LAK on r2SCAN geometries predicts that an In atom (bonded to 6 O; 3.68 Å from the defect) at an O vacancy holding two H (charge 0; as two H on metals; the missing O was bonded to 3 In and 1 Ga; nearest metals Ga at 1.9 Å, In at 2.3 Å, In at 2.4 Å, In at 2.8 Å and Zn at 3.3 Å) in reduced-density amorphous InGaZnO₄ (ρ = 5.53 g cm⁻³) (remark: such values missed their lab check, which had only other elements; a learned potential made the glass; includes a lasting rearrangement of the glass) has a ¹¹⁵In nuclear quadrupole coupling constant (C_Q) of -202 MHz. ωB97M-V/SMD//B3LYP-D4 gives aqueous cleavage of the Hf-O bond in Hf(OH)₃-OAl(OH)₂(H₂O) (cluster model of doped or mixed HfO₂) by OH⁻ (3 additional explicit water molecules, 1 M etchant, hydrolysis) (remark: this method missed its lab check; the metal has fewer neighbors than in many solids, so may react far more easily than its film; the metal may hold too few waters; ωB97M-V's barriers on metals are below measured ones; forms with a further bridge, which can be much lower, were left out) a common logarithm of the transition-state theory (TST) rate per bond per second in 1 molar etchant at 25 °C of 5.2. B3LYP-D4/C-PCM with no outer waters predicts that [Ce(C₇H₃NO₄)(H₂O)₆]⁺ in aqueous solution (capped square antiprismatic, doublet, ligand bound by 2 carboxyl O and 1 ring N; ligand, in any protonation state: dipicolinate) has a maximum harmonic vibrational wavenumber of 3842 cm⁻¹. r²SCAN gives an O atom (bonded to 1 In and 4 Zn; to 1 In and 3 Zn without the defect; 3.00 Å from the defect) at interstitial H (charge -1; as H on metal; nearest metals Zn at 1.8 Å, Ga at 1.8 Å, Zn at 2.2 Å, Zn at 2.5 Å and Zn at 2.7 Å) in In-Ga-Zn oxide (amorphous, 1:1:4 metal atomic ratio) (remark: such values missed their lab check; a learned potential made the glass; usually not the lowest form at this charge) a C_Q (e²qQ/h) of ¹⁷O of -2.89 MHz and an asymmetry parameter of the nuclear quadrupole interaction of 0.41. r²SCAN predicts that a Co substitutional on Mg (Co(Mg)) in magnesium oxide (spin state with total moment 0 μB for defect charge +1 and 1 μB for defect charge 0, metastable form of the defect at charge 0) (remark: the spin is unsure; a lower electronic state was found; such energies were too low in their lab check) has a vertical emission energy for radiative capture of an electron by the defect in charge state +1 of 2.03 eV, a vertical absorption energy for exciting an electron from the defect at charge 0 to the conduction band of 4.95 eV, a vertical emission energy for radiative hole capture at charge state 0 of 0.74 eV and a vertical photoionisation energy for hole release from charge state +1 of 3.66 eV. RPBE on r2SCAN+rVV10 geometries predicts that a polar Pca2_1 Hf₀.₅Zr₀.₅O₂(001) slab between the O faces of two RuO₂(100) electrodes shorted together (8 cation planes thick, ordered alloy, rutile RuO2 strained to fit the film, abrupt single-domain model, polarization counted from cubic fluorite, with 1/2 O removed and 1/2 F added for each outermost cation at its top interface, polarized toward the top interface) (remark: not checked against measurements; an electrode reconstructed; an energy is sensitive to spin; the reference film became distorted at an interface; includes any change in the interface's reconstruction) has an energy change from the stoichiometric interface (relative to O2 and F2 at 0 K, uncorrected) of -1.24 eV per O replaced. r2SCAN + transition-state theory predicts that interstitial oxygen in amorphous Ga₂O₃ (averaged across sites) (remark: a learned potential made the glass; not checked against measurements; a lower hop is often missed) has a log10 of the lowest-barrier hop rate per second, charge -2, spare oxide ion moving on, at 100 °C of 0.8, a log10 of the lowest-barrier hop rate per second, charge -2, spare oxide ion moving on, at 250 °C of 4.4 and a log10 of the lowest-barrier hop rate per second, charge -2, spare oxide ion moving on, at 400 °C of 6.3. LAK on r2SCAN geometries predicts that an O atom (bonded to 1 In, 1 Ga and 1 Zn at 1.85 to 2.17 Å) in In-Ga-Zn oxide (amorphous, 4:1:1 metal atomic ratio) (defect-free quenched configuration #5) (remark: such values missed their lab check; a learned potential made the glass; the sign means little, as η is near 1) has a C_Q (e²qQ/h) of ¹⁷O of 3.73 MHz. PBEsol ΔSCF on r2SCAN+rVV10 geometries gives a Si atom (in F2Si; bonded to 2 F, and to Cl and Si of the surface) of reacted SiF2 (turned into ClF2Si (with Cl from the slab, on Si)) on Si(100)-(2×1) with the dangling bond of every dimer atom saturated by one Cl (adsorbate coverage of 0.85 per nm²) (remark: not checked against measurements; other products may be lower) a Si 2p3/2 CLS relative to Si coordinated to 2 F in an isolated SiF₂ molecule of -2.35 eV. rev-vdW-DF2 predicts that the band of the antisymmetric Si-O stretch of O bonded to two Si (one mode per cell) at the reacting site before the step O-SiMe3* + MoO2Cl2 → O-MoO2Cl* + SiMe3Cl (earlier: SiMe3(NMe2) binds at O-H and loses NMe2 as HNMe2) on α-cristobalite SiO2(101) with 4.9 single silanols per nm² (1.6 nm² cell) has an average bond length for the stretching mode of 1.640 Å. optB88-vdW//rev-vdW-DF2 gives the elementary step AlCl* → Al* + Cl* on the mixed Al/Rh-terminated RhAl(110) surface bearing 7.9 pre-adsorbed P per nm² (lateral cell area: 1.01 nm²) (remark: the same calculation in rev-vdW-DF2 missed its lab check on clean surfaces' barriers; the layer has a lower arrangement that the search missed; the barrier may be too high, as the path starts above the reactants' lowest state; the surface itself rearranges; counts from the reactant's rearranged layer; the top may be too high, as its layer is in a higher form than the reactant's; the search may have missed a lower arrangement of the layer) an E_TS − E(gas-phase reactant) of -0.17 eV and a coverage-induced shift of the transition-state energy from its clean-surface value, both relative to the gas phase of 1.83 eV. HSE06 ΔSCF on r2SCAN+rVV10 geometries gives a C atom (bonded to 3 H and N; C-N 1.45 Å; one of 3 alike) of intact adsorbed Zr(NEtMe)4 on clean β-Si₃N₄(0001) surface (adsorbate coverage of 0.67 per nm²) (remark: not checked against measurements; the surface is metastable, as it has a lower form; partly dissociated, with a bond stretched by over 18%) a C 1s core-level binding-energy shift relative to C bonded to 3 H and N in gaseous Zr(NEtMe)4, averaged over 4 such atoms of 0.41 eV. r2SCAN+rVV10//rev-vdW-DF2 predicts that the reaction 1/2 [RhCl(CO)2]2(g) + 1/3 H2(g) → Rh(s) + 2 CO(g) + 2/3 HCl(g) + 1/3 Cl(g) (remark: this method missed its lab check, putting depositions too far uphill) has a Gibbs reaction energy at 300 °C, all gases at 1 bar each of 0.74 eV and a Gibbs reaction energy at 400 °C, all gases at 1 bar each of 0.45 eV. harmonic transition-state theory on rev-vdW-DF2 predicts that Cl loss from adsorbed Al(CH₃)₂Cl to give Al(CH₃)₂* and Cl* on Al/Sc-terminated Al₃Sc(111) with 16.4 atoms/nm² of predeposited Al (lateral cell area: 1.16 nm²) (remark: this method missed its lab check on clean surfaces' barriers; the surface itself rearranges; may be too fast, as any rise to the separated fragments isn't counted) has a log10 of the fraction of gas-phase collisions with the surface that lead to reaction at 300 °C of 0.0. harmonic transition-state theory on optB88-vdW//rev-vdW-DF2 predicts that the formation of SiH(CH₃)₂* and CH₃* from SiH(CH₃)₃* on the (111) facet of Ir already carrying 7.8 CH₃* per nm² (lateral cell area: 1.03 nm²) (remark: the same calculation in rev-vdW-DF2 missed its lab check on clean surfaces' barriers; only an estimate, as no saddle converged; may be too fast, as any rise to the separated fragments isn't counted) has a 200 °C forward rate constant, log10(k/s⁻¹) of -20.6, a 300 °C forward rate constant, log10(k/s⁻¹) of -15.1, a 400 °C forward rate constant, log10(k/s⁻¹) of -11.2 and a base-10 logarithm of the reaction probability per incident gas molecule at 300 °C, if not blocked by the layer of -26.8. RPBE//rev-vdW-DF2 predicts that the reaction SiH3CH3* → SiH2CH3* + H* on Si-terminated C54-TiSi2(111) precovered with 17.6 Ti per nm² (1.36 nm² cell) (remark: the program warned about an electronic state; an adsorbed state may be short-lived) has a reverse barrier referenced to the products adsorbed separately of 0.73 eV.